CdHg3ZnSTe4 [Cm]
functional: MACE-MPA-0 (machine-learned potential)
heat of formation: -0.3 eV/atom